First-principles data

We ran PBEsol on the sodium scandium hafnium oxide NaScHf2O6 (Pmm2, orthorhombic) and found that its formation energy is -3.2 eV per atom.

When Cs2OS3Y2 (Pm, monoclinic) is calculated with r2SCAN, the formation energy is -2.3 eV per atom.

When Na2Mg2CS (P4mm) is calculated with LDA, the formation energy is -0.1 eV per atom.

We ran SCAN on the potassium sodium lithium selenide KNaLi2Se2 (P4mm, tetragonal) (remark: doubtful: it includes the strain energy of another functional's geometry) and found that its formation energy is -1.3 eV per atom.

When B2InN3 (Fmm2, orthorhombic) is calculated with rVV10, the formation energy is -0.6 eV per atom.

When AsIn2Li2Sb3Sn2 (Fmm2, orthorhombic) is calculated with PBE, the formation energy is -0.1 eV per atom.

When the manganese cobalt palladium germanide Mn2CoPdGe2 (P-6m2, hexagonal) is calculated with MACE-MPA-0 (machine-learned potential), the formation energy is -0.2 eV per atom.

When Na8InHg3Pb4 intermetallic (P-6m2, hexagonal) is calculated with PBEsol (remark: doubtful: it includes the strain energy of another functional's geometry), the formation energy is -0.2 eV per atom.

When the magnesium lead oxide MgPbO2 (P4mm, tetragonal) is calculated with LAK (remark: doubtful: it includes the strain energy of another functional's geometry), the formation energy is -2.0 eV per atom.

We ran LDA on PbSnO3 (Amm2) (remark: doubtful: it includes the strain energy of another functional's geometry) and found that its formation energy is -1.7 eV per atom.

We ran MACE-MPA-0 (machine-learned potential) on the bismuth scandium oxide BiScO3 (R3m, rhombohedral) and found that its formation energy is -2.5 eV per atom.

We ran r2SCAN on GeSb2Se4 (R-3m) (remark: doubtful: it includes the strain energy of another functional's geometry) and found that its formation energy is 0.0 eV per atom.

We ran TPSS on BiRuO3 (R3c) (remark: doubtful: it includes the strain energy of another functional's geometry) and found that its formation energy is -1.0 eV per atom.

We ran r2SCAN+rVV10 on Mg2S4SeSn3 (Imm2, orthorhombic) (remark: doubtful: it includes the strain energy of another functional's geometry) and found that its formation energy is -0.9 eV per atom.

We ran MACE-MPA-0 (machine-learned potential) on CGaGeTa (P3m1, trigonal) and found that its formation energy is 0.2 eV per atom.

We ran PBE on HgSTe2Zn2 (P3m1, trigonal) and found that its formation energy is -0.4 eV per atom.